First-principles data

1. Y6Ir5Al7 (P63/mcm, #193): DFT-r2SCAN L* value 77, CIELAB a* (+ red, − green) -1, CIE b* 6, chroma C* 7
2. Nb10Ga6N (P-31m, #162): DFT-r2SCAN L* value 79, CIELAB a* (+ red, − green) 0.00, CIE b* 4, chroma C* 4
3. Rb3Ag(SeO4)2 (P-3m1, #164): DFT-r2SCAN electric field gradient (EFG) V_zz at silver nuclei -0.62 ×10²¹ V/m², (V_xx − V_yy)/V_zz at the Ag site 0.00, electric field gradient (EFG) V_zz at selenium nuclei -3.17 ×10²¹ V/m², (V_xx − V_yy)/V_zz at the Se site 0.00
4. ZrPt6Zn5 (Cmmm, #65): DFT-r2SCAN ⟨q_Bader⟩(Zr) 1.89 e, ⟨q_Bader⟩(Pt) -0.81 e, ⟨q_Bader⟩(Zn) 0.60 e